compound & symmetry & case & theory & remark & result \\
\hline
Zr$_2$N$_2$O & C2/m, No. 12 & (001) surface, 12.2 Å thick layer & HSE06 & - & CBM depth below vacuum 2.95 eV \\
Zn$_3$Mg$_2$S$_4$Te & R3m, No. 160 & - & PBEsol & - & volume 22.2 Å³/atom \\
BaAu5 & P6/mmm & (10-10) surface, 4.0 Å film & r2SCAN & - & E$_{surf}$ 1.02 J/m2 \\
AlZn$_7$ & C2/m, No. 12 & neutral missing Al atom, 32-site supercell & r2SCAN & - & mean density of states in a window of roughly ±0.4 eV centred on E$_F$ 0.299 states/eV per atom \\
Pd$_3$CoSe$_6$ & R$\bar{3}$, No. 148 & Pt at the Pd position (8-fold site), 1/12 substitution & PBEsol & - & mean density of states in a window of roughly ±0.4 eV centred on E$_F$ 0.563 states/eV per atom \\
Rh$_3$W & P6$_3$/mmc, No. 194 & (10$\bar{1}$1) surface, 12.7 Å thick layer & r2SCAN & - & average nearest-neighbor distance 2.594 angstrom; film thickness (nucleus to nucleus) 12.07 angstrom; shortest interatomic contact 2.446 angstrom \\
Zr2CoNi & P21/m & (010) surface, 8.0 Å film & LDA & - & vacuum work function 4.21 eV \\
Hf2Zr2CN & Cmmm & - & PET-OMat-S (machine-learned potential) & - & frequency of the lowest Γ-point optical mode (negative values denote imaginary frequencies) -71.88 1/cm \\
PbBrI & R$\bar{3}$m, No. 166 & neutral Cu interstitial defect, 24-site supercell, all Δμ = 0 relative to the elemental phases & r2SCAN+D3(BJ) & - & formation energy 2.29 eV \\
Cu$_4$AuZr & F$\bar{4}$3m, No. 216 & neutral Au-on-Cu antisite defect, 24-site supercell, all Δμ = 0 relative to the elemental phases & LDA & doubtful: it includes the strain energy of another functional's geometry & formation energy -0.20 eV \\
NiAs-type TiSe & P63/mmc & Ca substituting for Ti, 1 in 18 & HSE06 & - & substitution energy E$_{sub}$ 0.12 eV \\
Ir$_3$Ca$_5$O$_{12}$ & P$\bar{6}$2m, No. 189 & - & SevenNet-l3i5 (machine-learned potential) & - & elastic tensor component C$_{44}$ 49.03 GPa; Voigt-Reuss-Hill Poisson ratio ν$_{VRH}$ 0.284; speed of sound (longitudinal, polycrystalline) 5.316 km s⁻¹; shear sound speed (polycrystalline) 2.921 km s⁻¹; Θ$_D$ (elastic) 416.5 K \\
Ir$_9$HfSc$_2$ & P4/mmm, No. 123 & - & r2SCAN & - & cell parameter a 3.925 angstrom; c 11.79 angstrom \\
Zr4N5 & - & (100) film, about 11 Å thick, with O for the outermost N & r2SCAN & - & vacuum work function 1.61 eV \\
ZnCu$_2$Sr$_2$ & Immm, No. 71 & - & PBEsol & - & E$_f$ -0.08 eV atom⁻¹ \\
GaAlP2 & P21/m & (001) surface, 12.9 Å film & GAM & doubtful: it includes the strain energy of another functional's geometry & E$_{surf}$ 0.32 J/m2 \\
Mn2Au3Al & P4mm & (110) surface, 4.8 Å film & optB88-vdW & doubtful: it includes the strain energy of another functional's geometry & E$_{surf}$ 1.19 J/m2 \\
Be$_2$SrPAs & I4mm, No. 107 & neutral missing As atom, 25-site supercell & HSE06 & - & calculated max. energy gap near E$_F$ 1.063 eV; calculated electronic gap between occupied and empty levels 0.000 eV \\
NaO$_4$I & C2/c, No. 15 & (001) surface, 5.9 Å thick layer & HSE06 & - & calculated band gap 4.36 eV \\
Zr$_3$Sc$_2$C$_4$ & C2/m, No. 12 & Hf at the Zr position (6-fold site), 1/9 substitution & r2SCAN & - & cell parameter a 11.07 angstrom; b lattice parameter 3.326 angstrom; c 8.238 angstrom; average nearest-neighbor distance at the 6-coordinate dopant site 2.353 angstrom; relative change in mean atomic volume -0.399 % \\
Al$_3$NiY$_3$Ge$_2$ & P31m, No. 157 & neutral missing Y atom, 27-site supercell & AM05 & - & mean density of states in a window of roughly ±0.4 eV centred on E$_F$ 0.419 states/eV per atom \\
Ge$_3$S$_2$Se$_4$ & - & sheet & WC & doubtful: the result may owe much to the strain of another method's geometry & vacuum work function 5.57 eV \\
Ta$_2$PtS$_4$Se$_2$ & - & Cl at the Se position in a sheet, 1/10 substitution & PBEsol & - & mean density of states in a window of roughly ±0.4 eV centred on E$_F$ 0.155 states/eV per atom \\
PtNi2CuAl4 & P4mm & Zn substituting for Al (next to 6 Al and 8 Ni), 1 in 16 & r2SCAN & - & substitution energy E$_{sub}$ 0.80 eV \\